Computed values

[r2SCAN] Cu2Au6In [C2/m]: absolute value of the nuclear quadrupole coupling constant of indium = 86.1 MHz, highest In NQR frequency = 13.1 MHz
[r2SCAN+U+rVV10] RbAg2MnBr6 [P1]: absolute value of the nuclear quadrupole coupling constant of manganese = 26.0 MHz, highest Mn NQR frequency = 7.71 MHz